Formula	Symmetry	Case	Method	Result
Zr3O	#182	chlorine-for-oxygen substitution, substituted fraction x = 1/6	SevenNet-0 (machine-learned potential)	substitution energy E_sub 4.25 eV
Ga2AlN3	#9	manganese-for-aluminum substitution, substituted fraction x = 1/6	hybrid DFT (HSE06)	calculated occupied-unoccupied gap 1.462 eV; cell spin magnetic moment 4 μ_B; maximum local spin moment 3.447 μ_B